Calculated properties

formula, symmetry, case, method, result
Ti4SnTe8, No. 216, "(001) face, 16.9 Å thick film", PBEsol, avg. NN distance rNN 2.729 Å; geometric slab thickness excluding atomic radii 14.61 Å; min. internuclear distance 2.629 Å
ordered Sb8Te0.5Se2.5, No. 10, -, rev-vdW-DF2, cell volume per atom 30 Å^3/atom